compound & theory & remark & result \\
\hline
one O atom on free-standing graphene with a single C vacancy whose 3 rim atoms are replaced by N & transition-state theory on r²SCAN+rVV10 & not checked against measurements; bonds of the sheet break open; rough, by a factor of ten or more; no tunnelling & log10 of the rate of crossing the barrier through the sheet in s⁻¹ (from where it lands, 25 °C) -29.8; log10 of the prefactor for crossing the barrier through the sheet in s⁻¹ (from where it lands, 25 °C) 12.3; log10 of the rate of crossing the barrier through the sheet in s⁻¹ (from where it lands, 400 °C) -6.2; log10 of the prefactor for crossing the barrier through the sheet in s⁻¹ (from where it lands, 400 °C) 12.5 \\
one He atom on free-standing monolayer 1H-WS2 with a vacancy of one W and three of its S neighbours (cut from the upper face) & transition-state theory on r²SCAN+rVV10 & not checked against measurements; the defect has reconstructed, with an atom moved to another site; rough, by a factor of ten or more; no tunnelling & log10 of the rate of crossing the barrier through the sheet in s⁻¹ (per opening, from the gas at 1 bar, 25 °C) -27.0; log10 of the prefactor for crossing the barrier through the sheet in s⁻¹ (per opening, from the gas at 1 bar, 25 °C) 6.1; log10 of the rate of crossing the barrier through the sheet in s⁻¹ (per opening, from the gas at 1 bar, 400 °C) -8.2; log10 of the prefactor for crossing the barrier through the sheet in s⁻¹ (per opening, from the gas at 1 bar, 400 °C) 6.5 \\
one Se atom on free-standing monolayer h-BN with a four-atom hole (one N and its three neighbours) whose 6 rim atoms each carry one H & transition-state theory on RPBE-D3(0) on r²SCAN+rVV10 geometries & not checked against measurements; the atom probably desorbs more easily than it passes; rough, by a factor of ten or more; no tunnelling & log10 of the rate of crossing the barrier through the sheet in s⁻¹ (from where it lands, 25 °C) -12.8; log10 of the rate of crossing the barrier through the sheet in s⁻¹ (from where it lands, 400 °C) 1.1 \\
system of one H atom and a single unsupported 1H-MoS$_{2}$ sheet without defects & transition-state theory on HSE06-D3(BJ) on r²SCAN+rVV10 geometries & not checked against measurements; the atom probably desorbs more easily than it passes; rough, by a factor of ten or more; no tunnelling & log10 of the rate of crossing the barrier through the sheet in s⁻¹ (from where it lands, 25 °C) -2.5; log10 of the rate of crossing the barrier through the sheet in s⁻¹ (from where it lands, 400 °C) 6.2 \\
one Cl atom on free-standing monolayer h-BN with a vacancy cluster of one B and its three nearest neighbours & transition-state theory on r²SCAN+rVV10 & not checked against measurements; bonds of the sheet break open; only between two bound sites, not for getting free; leaving the opening costs more; rough, by a factor of ten or more; no tunnelling & log10 of the rate of crossing the barrier through the sheet in s⁻¹ (from where it lands, 25 °C) -3.2; log10 of the prefactor for crossing the barrier through the sheet in s⁻¹ (from where it lands, 25 °C) 11.8; log10 of the rate of crossing the barrier through the sheet in s⁻¹ (from where it lands, 400 °C) 5.2; log10 of the prefactor for crossing the barrier through the sheet in s⁻¹ (from where it lands, 400 °C) 11.9 \\
one Xe atom on free-standing graphene with a six-atom hole (one ring) & transition-state theory on r²SCAN+rVV10 & not checked against measurements; rough, by a factor of ten or more; no tunnelling & log10 of the rate of crossing the barrier through the sheet in s⁻¹ (per opening, from the gas at 1 bar, 25 °C) -0.3; log10 of the prefactor for crossing the barrier through the sheet in s⁻¹ (per opening, from the gas at 1 bar, 25 °C) 5.8; log10 of the rate of crossing the barrier through the sheet in s⁻¹ (per opening, from the gas at 1 bar, 400 °C) 3.3; log10 of the prefactor for crossing the barrier through the sheet in s⁻¹ (per opening, from the gas at 1 bar, 400 °C) 6.0 \\
single C atom on free-standing monolayer 1H-MoS$_{2}$ with two S vacancies, one per face, as close together as possible & transition-state theory on rev-vdW-DF2 on r²SCAN+rVV10 geometries & not checked against measurements; only between two bound sites, not for getting free; rough, by a factor of ten or more; no tunnelling & log10 of the rate of crossing the barrier through the sheet in s⁻¹ (from where it lands, 25 °C) 4.8; log10 of the rate of crossing the barrier through the sheet in s⁻¹ (from where it lands, 400 °C) 9.4 \\